compound  space group  system  method  remark  result
Ga3Al4P6As  #160  neutral Ga vacancy (next to 3 As and 1 P), 56-atom cell  r²SCAN  doubtful: the moment doesn't fit the electron count, so bands are partly filled on this k-mesh  net magnetic moment of the simulation cell (spin only) 1.222 μB; largest local spin magnetic moment μ_spin 0.380 μB
Hf6In5Sb  Cmmm  -  r²SCAN  -  density of electronic states g(E) within roughly 0.4 eV on either side of the Fermi level 0.546 states/eV per atom
In2Al2N3As  #6  neutral antisite Al on the In sublattice (site 2 of 4), 32-atom cell, from the pure elements  r²SCAN  -  E_f -1.98 eV
MnAgIn2Se4  #121  neutral antisite Ag on the In sublattice, 32-atom cell  r²SCAN  -  density of electronic states g(E) within roughly 0.4 eV on either side of the Fermi level 0.194 states/eV per atom; spin polarization near E_F -24.11 %; net magnetic moment of the simulation cell (spin only) 19.31 μB; largest local spin magnetic moment μ_spin 4.400 μB
Zr4CoAg  #124  -  PBEsol  -  Voigt–Reuss–Hill shear modulus 19.03 GPa; isotropic Young's modulus in the Voigt–Reuss–Hill (VRH) scheme 54.19 GPa; elastic stiffness c11 155.1 GPa; elastic stiffness c12 121.5 GPa; elastic stiffness c13 85.34 GPa; elastic stiffness c33 170.6 GPa
Fe3CoSi4  #146  -  HSE12  -  density of electronic states g(E) within roughly 0.4 eV on either side of the Fermi level 0.150 states/eV per atom; spin polarization near E_F 44.97 %; largest local spin magnetic moment μ_spin 1.862 μB
MgAu6Ag  #187  Li dopant on an Au site (site 2 of 2), 1 in 18  BEEF-vdW  doubtful: it includes the strain energy of another functional's geometry  substitution energy E_sub -0.93 eV
In4Se3S  -  Ga dopant on an In site (site 1 of 4) in a sheet, 6.25% Ga  PBEsol+D3(BJ)  -  electron affinity χ 4.53 eV